First-principles data

Q: What does r2SCAN meta-GGA give for Cu4OF6 (P1, No. 1)?
A: The electron mass (along b) is 3.8 m_e and the electron mass (at 3° from c) is 24 m_e.

Task: estimate the r2SCAN+rVV10 result for TaNbCS2 (P3m1, No. 156).
Answer: mean Bader charge (Ta) 1.96 e, mean Bader charge (Nb) 1.78 e, mean Bader charge (C) -1.97 e and mean Bader charge (S) -0.89 e

Q: What does r2SCAN+rVV10 give for NpHAt2 (R3m, No. 160)?
A: The mean Bader basin volume (Np) is 21.7 Å³, the mean Bader basin volume (H) is 8.4 Å³ and the mean Bader basin volume (At) is 44.6 Å³.

Q: What does r2SCAN+U give for Sr3FeGe2O9 (P-3m1, No. 164)?
A: The calculated band gap is 0.00 eV.

Q: What does r2SCAN meta-GGA give for Ca2BiInO6 (P21/c)?
A: The elastic constant (C44) is 75.9 GPa, the elastic constant (C55) is 56.0 GPa, the elastic constant (C66) is 68.8 GPa, the elastic constant (C15) is -0.5 GPa, the elastic constant (C25) is -0.5 GPa and the elastic constant (C35) is 2.8 GPa.

Q: What does r2SCAN meta-GGA give for TaMoIr6 (P4/mmm, No. 123)?
A: The reflectance (450 nm) is 64 %, the reflectance (550 nm) is 62 %, the reflectance (633 nm) is 63 % and the reflectance (650 nm) is 63 %.

Task: estimate the r2SCAN meta-GGA result for TiNbMoRh (P4mm).
Answer: nearest neighbours (Nb–Mo) 2.72 Å, nearest neighbours (Ti–Mo) 2.72 Å and nearest neighbours (Ti–Rh) 2.73 Å

Task: estimate the r2SCAN meta-GGA result for ThCr2Ge2 (I4/mmm, No. 139).
Answer: mean interband ε2 from 800 to 2500 nm 14